DFT results

* dried amorphous SiO2, with strained, exposed Si and 1.4 free OH per nm², C atom (bonded to 4 C) of intact adsorbed tBuCOOH, coverage 0.69 per nm²: PBEsol ΔSCF on r²SCAN+rVV10 geometries (remark: its lab check passed, but had no case like this; one small patch, and a learned potential made the glass; the surface is metastable, as it has a lower form; at best metastable, as a reacted form is lower) BE(C 1s) relative to E_vac of the surface prior to adsorption (single-line experimental calibration) 292.09 eV